Simulation summary

| formula | symmetry | case | method | remark | result | experimental value |
|---|---|---|---|---|---|---|
| MgZnSc4O8 | R3m, #160 | - | DD-r²SCANH | - | computed bandgap 6.90 eV | - |
| SrCaZrPbO6 | R3 | -0.8% uniaxial strain along [1-100] | MACE-MPA-0 (machine-learned potential) | - | average volume per atom 14.6 Å³ per atom | - |
| Mg3ZnO4 | P-6m2, #187 | at 1.5 GPa | PBEsol | - | computed smallest valence-to-conduction band gap at the same k-point 2.696 eV | - |
| Mg3GaC | Pm-3m, #221 | - | r2SCAN | - | average volume per atom 16.8 Å³ per atom | - |
| ZrWSn2S8 | C2/m, #12 | - | HSE12s+SOC | - | computed bandgap 0.00 eV | - |
| Pd3FeAg2 | P4/mmm, #123 | - | r2SCAN | without LO-TO splitting | top zone-centre optical mode 238 cm⁻¹ | - |
| ZnN | F-43m, #216 | constrained to the CoN lattice | r2SCAN | - | computed bandgap 0.00 eV | - |
| BaSrAgBi | F-43m, #216 | +3% (111) biaxial strain | HSE06 | - | computed smallest valence-to-conduction band gap at the same k-point 0.510 eV; energy difference ΔE with respect to the unstrained lattice 10.57 meV atom⁻¹; mean in-plane stress σ∥ (positive = tensile) 1.534 GPa | - |
| NaAgGa2Te4 | I-4 | - | MACE-MPA-0 (machine-learned potential) | - | G_VRH 9.21 GPa; polycrystalline Young's modulus (Hill) 24.93 GPa; highest phonon frequency at q = 0 for the cell used in the calculation 185.6 cm⁻¹; polycrystalline Poisson's ratio ν (Hill average) 0.353; vL (polycrystal) 2.900 km s⁻¹; polycrystalline transverse sound velocity 1.382 km s⁻¹ | - |
| Ba2ZnF6 | P-3m1, #164 | - | r²SCAN+D3(BJ)-ATM | - | one-third of the trace of the high-frequency dielectric tensor 2.582; static refractive index n(0) averaged over directions 1.607; optical birefringence (extraordinary minus ordinary) -0.002 | - |
| ZrAuCu | I4mm | - | r2SCAN | - | formation energy per atom -0.39 eV atom⁻¹ | - |
| Sc6SiGeC2 | Fm-3m, #225 | (001)-plane biaxial strain: +1.6%, cell clamped out of plane | WC | - | computed bandgap 0.00 eV | - |
| SrCaCdAsSb | Cmc2_1, #36 | uniaxial strain ∥ [100]: +2% | r2SCAN | - | energy difference ΔE with respect to the unstrained lattice 2.772 meV atom⁻¹; uniaxial stress σ (positive in tension) 1.494 GPa | - |
| orthorhombic perovskite potassium niobate | - | -1.6% (010) biaxial strain | r2SCAN | - | εs 43.5 | unstrained KNbO3 (Amm2): static permittivity 1000 (single crystal, component paired with r42) |
| Mg3Pd2CuGa3 | P-62m, #189 | - | LAK | doubtful: it includes the strain energy of another functional's geometry | formation energy per atom -0.38 eV atom⁻¹ | - |
| GaAlIn2PAs3 | Pmm2 | - | OFR2 | - | average volume per atom 24.5 Å³ per atom | - |
| wurtzite beryllium sulfide | - | - | HSEsol | - | lowest zone-center optical phonon frequency (negative if imaginary) 163.5 cm⁻¹ | - |
| Cd4SeTe3 | P4/mmm | - | r2SCAN | - | volumetric mass density 7.024 g/cm³; nearest-neighbor distance averaged over all atoms 2.916 angstrom; unit cell dimension a 4.232 angstrom; lattice parameter c 12.03 angstrom; ⟨d⟩ from the Cd site to its 6 NNs 2.998 angstrom | - |
| Zr2PbGeS6Se2 | Cm | -0.5% biaxial strain in the (100) plane | rVV10 | - | computed smallest valence-to-conduction band gap at the same k-point 0.746 eV | - |
| CaPtFeSi2 | I-4m2, #119 | - | PBEsol | - | lowest zone-center optical phonon frequency (negative if imaginary) 165.5 cm⁻¹ | - |
| AgMnCdAlO4 | I-4, #82 | - | PET-OMat-S (machine-learned potential) | - | bulk modulus 104 GPa | - |
| BaSr5SO3Te2 | Cm, #8 | - | PBEsol | doubtful | one-third of the trace of the high-frequency dielectric tensor 5.319; static refractive index n(0) averaged over directions 2.306 | - |
| Ti3Pt | Pm-3n | - | PET-OMAD-S (machine-learned potential) | - | lowest zone-center optical phonon frequency (negative if imaginary) 121.7 cm⁻¹ | - |
| MgZnHf4In6 | C2/m, #12 | - | SevenNet-0 (machine-learned potential) | - | bulk modulus 85 GPa | - |